PBEsol on HSE06 geometries gives the zinc-carbon pair (Zn_Si–C_i) in diamond cubic silicon (charge -1, spin 1/2, about C2v symmetry, nucleus: Si with 4 Si at 2.36 to 2.37 Å, 4.99 Å from the atom with the most spin, mean of 4 alike) (remark: a lower, rearranged state exists) a net spin on the atom (in its Voronoi cell) of 0.003 electrons.